r²SCAN+rVV10 run on Hg₃BeSe₄ (I4̄2m), boron at an interstitial site (remark: may include the filling of a band) finished: binding energy of one added B atom = -2.67 eV
DFT (r2SCAN) run on Lu₂Ge₂O₇ (C2/m), boron at an interstitial site (remark: with the framework broken) finished: binding energy of one added B atom = -1.68 eV